DFT results

Compound; Symmetry; Theory; Result
PdAg7; Fm-3m; r2SCAN; "electron-phonon coupling parameter λep 0.09; percentage of the electron-phonon coupling constant λ from the three lowest branches 18 %; Tc 0.00 K; anisotropic superconducting transition temperature 0.00 K; electronic heat capacity coefficient renormalised by electron-phonon coupling 4.0 mJ/(K² mol of formula units); total density of states at EF (spin up + spin down) 0.20 per eV per atom"
CsCl-type ScIr; -; PBEsol with spin–orbit coupling; "electron-phonon coupling parameter λep 0.04; percentage of the electron-phonon coupling constant λ from the three lowest branches 60 %; Tc 0.00 K; anisotropic superconducting transition temperature 0.00 K; electronic heat capacity coefficient renormalised by electron-phonon coupling 0.89 mJ/(K² mol of formula units); total density of states at EF (spin up + spin down) 0.18 per eV per atom"
Hf6RhSb2; P-62m; PBEsol with spin–orbit coupling; "electron-phonon coupling parameter λep 0.37; percentage of the electron-phonon coupling constant λ from the three lowest branches 27 %; Tc 0.11 K; anisotropic superconducting transition temperature 0.12 K; McMillan Tc 0.12 K; critical temperature Tc estimated with the Allen–Dynes equation 0.12 K"
ThSi2-type barium digermanide; -; r2SCAN; "electron-phonon coupling parameter λep 0.84; percentage of the electron-phonon coupling constant λ from the three lowest branches 23 %; Tc 4.9 K; anisotropic superconducting transition temperature 4.9 K; McMillan Tc 5.1 K; critical temperature Tc estimated with the Allen–Dynes equation 5.3 K"
Ca4Ir7Sb6; Im-3m; PBEsol with spin–orbit coupling; "electron-phonon coupling parameter λep 0.39; percentage of the electron-phonon coupling constant λ from the three lowest branches 7 %; Tc 0.19 K; anisotropic superconducting transition temperature 0.22 K; McMillan Tc 0.21 K; critical temperature Tc estimated with the Allen–Dynes equation 0.21 K"
YCo2Si2; I4/mmm; r2SCAN; "electron-phonon coupling parameter λep 0.17; percentage of the electron-phonon coupling constant λ from the three lowest branches 28 %; Tc 0.00 K; anisotropic superconducting transition temperature 0.00 K; electronic heat capacity coefficient renormalised by electron-phonon coupling 5.8 mJ/(K² mol of formula units); total density of states at EF (spin up + spin down) 0.42 per eV per atom"
Sc2CoNiAl; Imm2; r2SCAN; "electron-phonon coupling parameter λep 0.41; percentage of the electron-phonon coupling constant λ from the three lowest branches 27 %; Tc 0.42 K; anisotropic superconducting transition temperature 0.54 K; McMillan Tc 0.48 K; critical temperature Tc estimated with the Allen–Dynes equation 0.48 K"
ZrTaN; P4/nmm; PBEsol with spin–orbit coupling; "electron-phonon coupling parameter λep 0.47; percentage of the electron-phonon coupling constant λ from the three lowest branches 30 %; Tc 1.1 K; anisotropic superconducting transition temperature 2.8 K; McMillan Tc 1.4 K; critical temperature Tc estimated with the Allen–Dynes equation 1.4 K"